Simulation summary

IrCoSi [P4/nmm] by DFT (LDA) -> density of states within about 0.2 eV of the Fermi level 1.149 states/eV per atom